A neutral Si vacancy defect (site 5 of 7) in Si7CGe6 [No. 1] (28-atom supercell, referenced to the pure elements) was studied in DFT (PBEsol) (remark: doubtful: it includes the strain energy of another functional's geometry), where its formation energy equals 2.37 eV.

A neutral Sr vacancy defect in Ti3Sr2BaO9 [No. 164] (30-atom supercell, referenced to the pure elements) was studied in r2SCAN meta-GGA, where its formation energy equals 9.78 eV.

A neutral S vacancy defect (site 1 of 2) in Ge5S2Te3 [No. 8] (30-atom supercell, referenced to the pure elements) was studied in DFT (PBEsol), where its formation energy equals 2.27 eV.

Within DFT (PBEsol), neutral Si on the Rh site (11-fold site) in Rh3Si2 [No. 164] (30-atom cell, Si-rich growth conditions) is found to have a formation energy of 1.14 eV.

Within r2SCAN meta-GGA, a neutral Y vacancy defect in Au4Y3 [No. 148] (28-atom cell, Au-rich growth conditions) is found to have a formation energy of 0.56 eV.

Neutral Si on the Ge site (next to 2 Pb and 2 Si) in PbSi3Ge4 [No. 115] (32-atom supercell, referenced to the pure elements) was studied in PET-OMAD-S (machine-learned potential), where its formation energy equals 0.15 eV.

Within DFT-LDA, neutral Te on the S site in HfSTe [No. 187] (24-atom supercell, referenced to the pure elements) (remark: doubtful: it includes the strain energy of another functional's geometry) is found to have a formation energy of 1.05 eV.

Within DFT (PBE), a neutral Br vacancy defect in Hg2PBr [No. 160] (28-atom supercell, referenced to the pure elements) is found to have a formation energy of 2.09 eV.